Computed values

Formula  Symmetry  Functional  Result
RaGdCuTe$_3$  Cmcm  r2SCAN+rVV10  electric field gradient V$_{zz}$ at Cu -0.67 ×10²¹ V/m²; EFG asymmetry parameter η at the Cu site 0.39; magnitude of the Cu quadrupole coupling constant 3.57 MHz; Cu NQR frequency ν$_{NQR}$ (highest line) 1.83 MHz
trititanium aluminide  Pm$\bar{3}$n  DFT-r2SCAN  electric field gradient V$_{zz}$ at Ti 4.47 ×10²¹ V/m²; EFG asymmetry parameter η at the Ti site 0.04; magnitude of the Ti quadrupole coupling constant 26.7 MHz; Ti NQR frequency ν$_{NQR}$ (highest line) 5.72 MHz; electric field gradient V$_{zz}$ at Al 0.02 ×10²¹ V/m²
CaNpVO$_6$  P2$_1$/c  r2SCAN+U  electric field gradient V$_{zz}$ at Ca -2.20 ×10²¹ V/m²; EFG asymmetry parameter η at the Ca site 0.88; magnitude of the Ca quadrupole coupling constant 2.17 MHz; Ca NQR frequency ν$_{NQR}$ (highest line) 0.425 MHz; electric field gradient V$_{zz}$ at V -7.30 ×10²¹ V/m²; EFG asymmetry parameter η at the V site 0.52
Y$_3$RuGe$_2$  Pnma  DFT-r2SCAN  electric field gradient V$_{zz}$ at Ru 14.4 ×10²¹ V/m²; EFG asymmetry parameter η at the Ru site 0.38; magnitude of the Ru quadrupole coupling constant 160 MHz; Ru NQR frequency ν$_{NQR}$ (highest line) 46.6 MHz
BaAl$_3$Br$_{12}$  R3c  r2SCAN+rVV10  electric field gradient V$_{zz}$ at Ba -0.59 ×10²¹ V/m²; EFG asymmetry parameter η at the Ba site 0.00; magnitude of the Ba quadrupole coupling constant 3.39 MHz; Ba NQR frequency ν$_{NQR}$ (highest line) 1.69 MHz; electric field gradient V$_{zz}$ at Al -1.02 ×10²¹ V/m²; EFG asymmetry parameter η at the Al site 0.28
Na$_3$PO$_3$Se  R3c  DFT-r2SCAN  electric field gradient V$_{zz}$ at Na -0.86 ×10²¹ V/m²; EFG asymmetry parameter η at the Na site 0.43; magnitude of the Na quadrupole coupling constant 2.16 MHz; Na NQR frequency ν$_{NQR}$ (highest line) 1.11 MHz; electric field gradient V$_{zz}$ at P 3.55 ×10²¹ V/m²; EFG asymmetry parameter η at the P site 0.00
Ca$_2$Zn$_{15}$Ga$_2$  R$\bar{3}$m  DFT-r2SCAN  electric field gradient V$_{zz}$ at Ca 0.27 ×10²¹ V/m²; EFG asymmetry parameter η at the Ca site 0.00; magnitude of the Ca quadrupole coupling constant 0.264 MHz; Ca NQR frequency ν$_{NQR}$ (highest line) 0.057 MHz; electric field gradient V$_{zz}$ at Ga -6.49 ×10²¹ V/m²; EFG asymmetry parameter η at the Ga site 0.00
SrSnS$_2$  P4/mmm  r2SCAN+rVV10  electric field gradient V$_{zz}$ at Sr 0.31 ×10²¹ V/m²; EFG asymmetry parameter η at the Sr site 0.00; magnitude of the Sr quadrupole coupling constant 2.30 MHz; Sr NQR frequency ν$_{NQR}$ (highest line) 0.384 MHz; electric field gradient V$_{zz}$ at Sn -0.23 ×10²¹ V/m²; EFG asymmetry parameter η at the Sn site 0.00